DFT results

Li2Sr3Ni3P2 (R-3m) by DFT-r2SCAN (remark: the magnetic order is undecided) → largest atomic moment 0.51 μB, magnetisation 0.06 T, size of the spin polarisation at Fermi level 62 %, lead of parallel spins over the best other order 0.0 meV per magnetic atom
Sc2Sb (P4/nmm) by DFT-PBE → largest atomic moment 0.25 μB, magnetisation 0.05 T, size of the spin polarisation at Fermi level 14 %, lead of parallel spins over the best other order 1 meV per magnetic atom